Computed values

MgMn2AlGe2 in P4mm, no. 99 was studied in r²SCAN, where its modulus of rigidity equals 41.7 GPa, its modulus of elasticity equals 105 GPa, its Poisson's ratio ν equals 0.26, its crystal density equals 5.09 g/cm³, its inverse volume compressibility equals 71.8 GPa and its universal anisotropic index equals 0.15. Sc4Pd5In in P4/mmm was studied in r²SCAN, where its modulus of rigidity equals 38.4 GPa, its modulus of elasticity equals 104 GPa, its Poisson's ratio ν equals 0.36, its crystal density equals 7.72 g/cm³, its inverse volume compressibility equals 123 GPa and its universal anisotropic index equals 0.33. Within r²SCAN, DySCl in P21/c, no. 14 is found to have a modulus of rigidity of 26.8 GPa, a modulus of elasticity of 70.0 GPa, a Poisson's ratio ν of 0.31, a crystal density of 5.19 g/cm³, an inverse volume compressibility of 58.5 GPa and a universal anisotropic index of 0.78. Mg3ZrAg2 in P4/mmm, no. 123 was studied in r²SCAN, where its modulus of rigidity equals 36.9 GPa, its modulus of elasticity equals 94.2 GPa, its Poisson's ratio ν equals 0.28, its crystal density equals 5.38 g/cm³, its inverse volume compressibility equals 69.9 GPa and its universal anisotropic index equals 1.1. Within r²SCAN+U, AgCoF3 in C2/m, no. 12 is found to have a modulus of rigidity of 14.3 GPa, a modulus of elasticity of 40.2 GPa, a Poisson's ratio ν of 0.40, a crystal density of 5.56 g/cm³, an inverse volume compressibility of 58.6 GPa and a universal anisotropic index of 4.5. Within r²SCAN, Hf6PtBi2 in P-62m, no. 189 is found to have a modulus of rigidity of 62.0 GPa, a modulus of elasticity of 160 GPa, a Poisson's ratio ν of 0.29, a crystal density of 14.2 g/cm³, an inverse volume compressibility of 126 GPa and a universal anisotropic index of 0.19. Within r²SCAN+rVV10, CsLiCl2 in C2/c, no. 15 is found to have a modulus of rigidity of 8.2 GPa, a modulus of elasticity of 21.4 GPa, a Poisson's ratio ν of 0.30, a crystal density of 3.03 g/cm³, an inverse volume compressibility of 17.0 GPa and a universal anisotropic index of 1.5. Heusler LiNi2Ge was studied in r²SCAN, where its modulus of rigidity equals 44.7 GPa, its modulus of elasticity equals 122 GPa, its Poisson's ratio ν equals 0.36, its crystal density equals 7.38 g/cm³, its inverse volume compressibility equals 148 GPa and its universal anisotropic index equals 13. TiPdAg in P4/nmm, no. 129 was studied in r²SCAN, where its modulus of rigidity equals 38.1 GPa, its modulus of elasticity equals 104 GPa, its Poisson's ratio ν equals 0.37, its crystal density equals 8.93 g/cm³, its inverse volume compressibility equals 129 GPa and its universal anisotropic index equals 5.1. Within r²SCAN, hafnium oxysulfide in P213, no. 198 is found to have a modulus of rigidity of 64.8 GPa, a modulus of elasticity of 170 GPa, a Poisson's ratio ν of 0.31, a crystal density of 8.21 g/cm³, an inverse volume compressibility of 151 GPa and a universal anisotropic index of 0.00. Within r²SCAN, MgIrB in P6222, no. 180 is found to have a modulus of rigidity of 79.8 GPa, a modulus of elasticity of 210 GPa, a Poisson's ratio ν of 0.32, a crystal density of 9.97 g/cm³, an inverse volume compressibility of 192 GPa and a universal anisotropic index of 0.68. Within r²SCAN, Cu3ScS3 in R-3, no. 148 is found to have a modulus of rigidity of 43.1 GPa, a modulus of elasticity of 111 GPa, a Poisson's ratio ν of 0.29, a crystal density of 4.85 g/cm³, an inverse volume compressibility of 89.3 GPa and a universal anisotropic index of 0.20. Within r²SCAN, TaMo in Cmmm, no. 65 is found to have a modulus of rigidity of 78.2 GPa, a modulus of elasticity of 211 GPa, a Poisson's ratio ν of 0.35, a crystal density of 13.8 g/cm³, an inverse volume compressibility of 234 GPa and a universal anisotropic index of 0.80. Mg12RhZn6 in R-3, no. 148 was studied in r²SCAN, where its modulus of rigidity equals 21.3 GPa, its modulus of elasticity equals 56.4 GPa, its Poisson's ratio ν equals 0.33, its crystal density equals 3.69 g/cm³, its inverse volume compressibility equals 53.6 GPa and its universal anisotropic index equals 2.5. Within r²SCAN, SrCu8P4 in I4/m, no. 87 is found to have a modulus of rigidity of 33.1 GPa, a modulus of elasticity of 89.4 GPa, a Poisson's ratio ν of 0.35, a crystal density of 6.19 g/cm³, an inverse volume compressibility of 101 GPa and a universal anisotropic index of 0.57. Within r²SCAN, MnIr4 in I4/m, no. 87 is found to have a modulus of rigidity of 181 GPa, a modulus of elasticity of 451 GPa, a Poisson's ratio ν of 0.25, a crystal density of 19.5 g/cm³, an inverse volume compressibility of 298 GPa and a universal anisotropic index of 0.32.